Calculated properties

Q: What does HSE06 on r2SCAN geometries give for a Zn atom (bonded to 4 O; 2.91 Å from the defect) at an O vacancy with one H 3.7 Å away (charge +1; as H on metal; the missing O was bonded to 3 In and 1 Zn; the metals nearest to the vacant site are Zn at 1.6 Å, In at 2.1 Å, In at 2.6 Å, Zn at 3.0 Å and In at 3.0 Å) in amorphous indium gallium zinc oxide with an atomic ratio of In:Ga:Zn = 5:1:3 (remark: such values missed their lab check; a learned potential made the glass)?
A: The quadrupole coupling C_Q of ⁶⁷Zn is -20.4 MHz.